First-principles data

β-carborundum, sodium substituting for carbon, q = +2, spin 1/2, with off-center relaxation of Na, phonon-electron scattering omitted; r2SCAN + T-matrix and Boltzmann transport (remark: this method missed its lab check on dopants that give free carriers; the defect's scattering is probably a little low; leaves out scattering by the defect's spin or reorientation; rough, as an atom is too loosely held to be harmonic); lattice thermal conductivity κ_L (300 K, 1e17 defects/cm³): 502 W/(m K); lattice thermal conductivity (LTC) with 1 × 10^18 defects/cm^3 at T = 300 K: 478 W/(m K); lattice heat conductivity for 1 × 10¹⁹ defects per cubic centimeter at 300 K: 358 W/(m K); lattice thermal conductivity at 300 K for a defect concentration of 1 × 10²⁰ cm⁻³: 158 W/(m K)
IGZO in R3m, gadolinium substituting for indium, ordered supercell, charge state 0, 1E+20 defects/cc, isotropic average; PBEsol (partly with r2SCAN force constants) + T-matrix and Boltzmann transport (remark: the same calculation in r2SCAN missed its lab check; the real, disordered material conducts heat much less well); lattice thermal conductivity at 300 K with defect scattering from the mass difference only: 22.0 W/(m K); phonon thermal conductivity at 300 K with defect-induced force-constant changes but no mass difference: 21.9 W/(m K)